Calculated properties

BiSb3Se3Te3 (Cm) by DFT (r2SCAN) (remark: doubtful: the gap is so narrow that the bands may be inverted) -> conduction-band effective mass 0.28 mₑ
tetragonal ordered In0.25Ga0.25Al0.5N (I-4) by HSE06+D3(BJ) -> calculated maximum gap around the Fermi energy 3.318 eV, calculated energy separation between the highest filled and lowest empty states 3.318 eV
(010) baddeleyite-type NOTa surface, thickness t = 10.1 Å by HSE06@PBE -> EA 2.27 eV
(010) orthorhombic Al2As3Ga surface (Imm2), thickness t = 6.0 Å by HSE06@PBE -> EA 4.68 eV